| Compound | Symmetry | Method | Remark | Energy of mixing ΔE_mix (reference states: HfTi₂VO₈ and HfNb₂VO₈, both in space group P2/m) [meV/atom] |
|---|---|---|---|---|
| Hf1 Nb1 O8 Ti1 V1 | Pm, monoclinic | r2SCAN | doubtful: it includes the strain energy of another functional's geometry | -10.69 |